DFT results

Within hybrid DFT (HSE06), substitutional Ti on an Al site near the amorphous Al2O3/amorphous InGaZnO4 interface (at a depth of 0.5 Å in amorphous Al2O3 from interface 2, 4-fold coordinated by O) (remark: one site in one model; one charge is only metastable; this method missed its lab check; includes rebonding) is found to have a charge transition level above the a-InGaZnO4 VBM for 0 → +1, at the fixed geometry of the initial charge state of 2.52 eV, a reorganization energy in the final charge state, q = 0 → +1 of 1.25 eV and a configuration-coordinate difference ΔQ between the +1 and 0 charge states of 3.4 amu^½ Å. oxygen interstitial near the heterointerface of an amorphous HfO2 film on amorphous InGaZnO4 (site 0.7 Å deep on the a-InGaZnO4 side of interface 2, coordination 1 Hf + 1 In + 1 O for q = +1, 2 Hf + 1 In for q = -2) was studied in hybrid DFT (HSE06) (remark: one site in one model; a metastable level; the glass itself may hold the carrier; the defect moves or rebonds away from this site; this method missed its lab check; includes rebonding), where its charge transition level above the a-InGaZnO4 VBM for -2 → -1, at the fixed geometry of the initial charge state equals 0.87 eV, its reorganization energy in the final charge state, q = -2 → -1 equals 1.29 eV and its configuration-coordinate difference ΔQ between the -1 and -2 charge states equals 8.0 amu^½ Å.